Simulation summary

Crystal, Space group, System, Method, Remark, Result
CoNiSi2, Pmc21, under biaxial strain of +3% in the (010) plane, GGA-PBE, doubtful, strain energy per atom 19.47 meV per atom
PbO, -, "two-dimensional crystal, ε_biax = -2% in plane", GGA-PBE, -, strain energy per atom 6.496 meV per atom; mean in-plane 2D stress (positive = tensile) -1.174 N/m
Ta2AsP, Imm2, "biaxially strained by -2.25% in the (001) plane, cell otherwise fixed", GGA-PBE, -, strain energy per atom 26.95 meV per atom; ⟨σ_∥⟩ (tension positive) -11.97 GPa
ScInN2, R-3m, under biaxial strain of -1% in the (0001) plane, LAK, -, strain energy per atom 4.000 meV per atom; ⟨σ_∥⟩ (tension positive) -4.593 GPa
HfTi3O8, C222, -1.5% biaxial strain in the (100) plane, GFN1-xTB (tight binding), -, strain energy per atom 2.956 meV per atom; ⟨σ_∥⟩ (tension positive) -2.964 GPa
HfSn2SSe5, -, "two-dimensional crystal, ε_biax = -1.5% in plane", GGA-PBEsol, -, strain energy per atom 4.866 meV per atom; mean in-plane 2D stress (positive = tensile) -1.267 N/m
Ge2STe, Pm, under biaxial strain of +1.6% in the (100) plane, PET-OMat-S (machine-learned potential), -, strain energy per atom 1.636 meV per atom; ⟨σ_∥⟩ (tension positive) 0.594 GPa
Hf2TiNiSi4, Pm, "+5.4% shear, axes [100] and [010]", PET-MAD-S 1.6 (machine-learned potential), -, strain energy per atom 13.20 meV per atom; shear stress 5.005 GPa
TiWSi4, Amm2, under biaxial strain of -2.4% in the (001) plane, PET-OMat-S (machine-learned potential), -, strain energy per atom 14.47 meV per atom; ⟨σ_∥⟩ (tension positive) -6.825 GPa
Ge2SbAuTe5, P3m1, under biaxial strain of -1% in the (0001) plane, PET-OMat-S (machine-learned potential), -, strain energy per atom 0.927 meV per atom; ⟨σ_∥⟩ (tension positive) -0.511 GPa
Ge5Si9, R3m, under biaxial strain of -1% in the (10-10) plane, GGA-PBEsol, -, strain energy per atom 2.576 meV per atom; ⟨σ_∥⟩ (tension positive) -1.962 GPa
Pt2S2SeTe, C2/m, under uniaxial strain of -0.5% in the [010] direction, r2SCAN+D3(BJ), -, strain energy per atom 0.125 meV per atom; tension-positive uniaxial stress -0.554 GPa
D022 NbPd3, -, under biaxial strain of -0.8% in the (100) plane, PET-OMat-S (machine-learned potential), -, strain energy per atom 1.539 meV per atom; ⟨σ_∥⟩ (tension positive) -1.900 GPa
trigonal Se, P3121, under biaxial strain of +2% in the (0001) plane, MACE-MPA-0+D3(BJ) (machine-learned potential), -, strain energy per atom 1.729 meV per atom; ⟨σ_∥⟩ (tension positive) 0.475 GPa
Rb2NaBiCl6, P4/mmm, under biaxial strain of -1% in the (001) plane, GGA-PBE, -, strain energy per atom 1.463 meV per atom; ⟨σ_∥⟩ (tension positive) -0.601 GPa
MgZn6O7, R3m, "biaxially strained by +3% in the (0001) plane, cell otherwise fixed", rigid-ion Morse (force field), -, strain energy per atom 20.57 meV per atom; ⟨σ_∥⟩ (tension positive) 8.717 GPa
TaWC2, R-3m, +0.8% uniaxial strain along [1-100], PET-OMat-S (machine-learned potential), -, strain energy per atom 0.978 meV per atom; tension-positive uniaxial stress 3.431 GPa
SrScCu10, P6/mmm, under uniaxial strain of -1.5% in the [0001] direction, PET-OMat-S (machine-learned potential), -, strain energy per atom 1.306 meV per atom; tension-positive uniaxial stress -1.857 GPa
HfTiSi2O8, Pmmm, -1.5% biaxial strain in the (010) plane, r²SCAN, doubtful, strain energy per atom 10.03 meV per atom
SnSiGe2, P3m1, under biaxial strain of -0.75% in the (0001) plane, PET-OMat-S (machine-learned potential), -, strain energy per atom 1.132 meV per atom; ⟨σ_∥⟩ (tension positive) -0.942 GPa
Ga4TeSeS2, Fmm2, under uniaxial strain of -1% in the [001] direction, r²SCAN, -, strain energy per atom 0.308 meV per atom; tension-positive uniaxial stress -0.227 GPa
CsGaRe2O6, P4/mmm, "+1.12% shear, axes [100] and [001]", MACE-MPA-0 (machine-learned potential), -, strain energy per atom 0.252 meV per atom; shear stress 0.524 GPa
LuAgV4O12, P-1, under biaxial strain of -0.5% in the (001) plane, GGA-PBEsol, -, strain energy per atom 0.188 meV per atom; ⟨σ_∥⟩ (tension positive) -0.381 GPa
In2Al2NAs3, Pm, +2.4% uniaxial strain along [100], SevenNet-0 (machine-learned potential), -, strain energy per atom 1.350 meV per atom; tension-positive uniaxial stress 0.864 GPa